First-principles data

* rhombohedral Pb₂O₃ (space group R3̄c, no. 167): r2SCAN energy above hull 77 meV/atom, cohesive energy 3.86 eV/atom, density 10.21 g/cm³, formation energy with spin-orbit coupling -0.912 eV/atom [measured: Pb2O3 (P21/c): formation enthalpy = -491.7 kJ/mol (298 K); Pb2O3 (monoclinic, P21/c): density = 9.95 g/cm³]
* tetragonal Zr₃SnO₈ (space group I4̄2m, no. 121): HSE06 calculated least direct gap 5.60 eV, calculated band gap with spin-orbit coupling 5.50 eV, calculated least direct gap with spin-orbit coupling 5.59 eV
* BaIn2HfF8 (space group P2/m): r2SCAN electron mass (along a) 0.39 m_e, electron mass (along b) 1.1 m_e, electron mass (normal to the ab plane) 1.3 m_e
* trigonal KSrCrBr₆ (space group P3̄1c, no. 163): r²SCAN+U+rVV10 electron density of states mass 11 m_e, effective density of conduction states at 300 K 9.8e+20 per cm³, distance to the next conduction band of its spin 0.00 eV, distance to the conduction bottom of the other spin 1.54 eV, hole mass 8.0 m_e, hole density of states mass 13 m_e